We ran a collision-limit estimate on ωB97M-V//PBE0-D3(BJ) on the gas-phase reaction InH3(NH2Me) → InH3 + MeNH2 (remark: not checked against measurements) and found that its log10 of an upper bound on the high-pressure rate constant in s⁻¹ at 200 °C is 7.6, its log10 of an upper bound on the high-pressure rate constant in s⁻¹ at 300 °C is 9.2 and its log10 of an upper bound on the high-pressure rate constant in s⁻¹ at 400 °C is 10.3. We ran a collision-limit estimate on PBE0-D3(BJ) on the gas-phase reaction La(EtCp)3 → La(EtCp)2 + EtCp (remark: not checked against measurements) and found that its log10 of an upper bound on the high-pressure rate constant in s⁻¹ at 200 °C is -23.4, its log10 of an upper bound on the high-pressure rate constant in s⁻¹ at 300 °C is -15.6 and its log10 of an upper bound on the high-pressure rate constant in s⁻¹ at 400 °C is -10.1. When the gas-phase reaction W(CO)5 → W(CO)4 + CO is calculated with a collision-limit estimate on ωB97M-V//PBE0-D3(BJ) (remark: not checked against measurements), the log10 of an upper bound on the high-pressure rate constant in s⁻¹ at 200 °C is -1.3, the log10 of an upper bound on the high-pressure rate constant in s⁻¹ at 300 °C is 2.1 and the log10 of an upper bound on the high-pressure rate constant in s⁻¹ at 400 °C is 4.5. When the gas-phase reaction MoCp2H2 → MoCpH2 + Cp is calculated with a collision-limit estimate on ωB97M-V//PBE0-D3(BJ) (remark: not checked against measurements; unsure, as CCSD(T) disagrees; a ground state's spin is unsure), the log10 of an upper bound on the high-pressure rate constant in s⁻¹ at 200 °C is -30.2, the log10 of an upper bound on the high-pressure rate constant in s⁻¹ at 300 °C is -20.9 and the log10 of an upper bound on the high-pressure rate constant in s⁻¹ at 400 °C is -14.3. When the gas-phase reaction CoCl2(py) → CoCl2 + pyridine (py: pyridine) is calculated with a collision-limit estimate on ωB97M-V//PBE0-D3(BJ) (remark: not checked against measurements), the log10 of an upper bound on the high-pressure rate constant in s⁻¹ at 200 °C is 4.1, the log10 of an upper bound on the high-pressure rate constant in s⁻¹ at 300 °C is 6.4 and the log10 of an upper bound on the high-pressure rate constant in s⁻¹ at 400 °C is 8.1. We ran a collision-limit estimate on ωB97M(2)//PBE0-D3(BJ) on the gas-phase reaction Si(iPr)Cl3 → SiCl3 + iPr (remark: not checked against measurements) and found that its log10 of an upper bound on the high-pressure rate constant in s⁻¹ at 200 °C is -21.4, its log10 of an upper bound on the high-pressure rate constant in s⁻¹ at 300 °C is -14.2 and its log10 of an upper bound on the high-pressure rate constant in s⁻¹ at 400 °C is -9.1. We ran a collision-limit estimate on PBE0-D3(BJ) on the gas-phase reaction Pd(dmap)2 → Pd(dmap) + dmap (dmap: 1-dimethylamino-2-propoxo) (remark: not checked against measurements) and found that its log10 of an upper bound on the high-pressure rate constant in s⁻¹ at 200 °C is -19.0, its log10 of an upper bound on the high-pressure rate constant in s⁻¹ at 300 °C is -11.7 and its log10 of an upper bound on the high-pressure rate constant in s⁻¹ at 400 °C is -6.6. When the gas-phase reaction GaH2(tBu) → GaH2 + tBu is calculated with a collision-limit estimate on PBE0-D3(BJ) (remark: not checked against measurements), the log10 of an upper bound on the high-pressure rate constant in s⁻¹ at 200 °C is -9.3, the log10 of an upper bound on the high-pressure rate constant in s⁻¹ at 300 °C is -4.5 and the log10 of an upper bound on the high-pressure rate constant in s⁻¹ at 400 °C is -1.2. We ran a collision-limit estimate on r²SCAN-D4//PBE0-D3(BJ) on the gas-phase reaction P(OSiMe3)3 → P(OSiMe3)2 + OSiMe3 (remark: not checked against measurements) and found that its log10 of an upper bound on the high-pressure rate constant in s⁻¹ at 200 °C is -26.2, its log10 of an upper bound on the high-pressure rate constant in s⁻¹ at 300 °C is -17.9 and its log10 of an upper bound on the high-pressure rate constant in s⁻¹ at 400 °C is -12.1. We ran a collision-limit estimate on ωB97M(2)//PBE0-D3(BJ) on the gas-phase reaction Ge2H6 → GeH2(GeH3) + H (remark: not checked against measurements) and found that its log10 of an upper bound on the high-pressure rate constant in s⁻¹ at 200 °C is -20.7, its log10 of an upper bound on the high-pressure rate constant in s⁻¹ at 300 °C is -14.0 and its log10 of an upper bound on the high-pressure rate constant in s⁻¹ at 400 °C is -9.3. We ran a collision-limit estimate on PBE0-D3(BJ) on the gas-phase reaction Ru(guan)2 → Ru(guan) + guan (guan: N,N'-diisopropyl-2-dimethylamidoguanidinato) (remark: not checked against measurements; a ground state's spin is unsure) and found that its log10 of an upper bound on the high-pressure rate constant in s⁻¹ at 200 °C is -26.2, its log10 of an upper bound on the high-pressure rate constant in s⁻¹ at 300 °C is -17.8 and its log10 of an upper bound on the high-pressure rate constant in s⁻¹ at 400 °C is -11.9. When the gas-phase reaction MoCl(NMe2)4 → Mo(NMe2)4 + Cl is calculated with a collision-limit estimate on ωB97M-V//PBE0-D3(BJ) (remark: not checked against measurements; the functionals disagree widely), the log10 of an upper bound on the high-pressure rate constant in s⁻¹ at 200 °C is -15.0, the log10 of an upper bound on the high-pressure rate constant in s⁻¹ at 300 °C is -9.7 and the log10 of an upper bound on the high-pressure rate constant in s⁻¹ at 400 °C is -5.9. We ran a collision-limit estimate on ωB97M-V//PBE0-D3(BJ) on the gas-phase reaction Sn(triaz)2 → Sn(triaz) + triaz (triaz: 1,3-diisopropyltriazenido) (remark: not checked against measurements) and found that its log10 of an upper bound on the high-pressure rate constant in s⁻¹ at 200 °C is -11.0, its log10 of an upper bound on the high-pressure rate constant in s⁻¹ at 300 °C is -5.2 and its log10 of an upper bound on the high-pressure rate constant in s⁻¹ at 400 °C is -1.2. We ran a collision-limit estimate on PBE0-D3(BJ) on the gas-phase reaction Mo(EtCp)(CO)2(NO) → Mo(EtCp)(CO)(NO) + CO (remark: not checked against measurements) and found that its log10 of an upper bound on the high-pressure rate constant in s⁻¹ at 200 °C is -7.1, its log10 of an upper bound on the high-pressure rate constant in s⁻¹ at 300 °C is -2.7 and its log10 of an upper bound on the high-pressure rate constant in s⁻¹ at 400 °C is 0.3. We ran a collision-limit estimate on CCSD(T)//PBE0-D3(BJ) on the gas-phase reaction Mo(NtBu)2(OH)2 → Mo(NtBu)2(OH) + OH (remark: not checked against measurements) and found that its log10 of an upper bound on the high-pressure rate constant in s⁻¹ at 200 °C is -27.6, its log10 of an upper bound on the high-pressure rate constant in s⁻¹ at 300 °C is -19.5 and its log10 of an upper bound on the high-pressure rate constant in s⁻¹ at 400 °C is -13.8. When the gas-phase reaction NbF4(OtBu) → NbF4 + OtBu is calculated with a collision-limit estimate on CCSD(T)//PBE0-D3(BJ) (remark: not checked against measurements), the log10 of an upper bound on the high-pressure rate constant in s⁻¹ at 200 °C is -25.8, the log10 of an upper bound on the high-pressure rate constant in s⁻¹ at 300 °C is -17.9 and the log10 of an upper bound on the high-pressure rate constant in s⁻¹ at 400 °C is -12.3.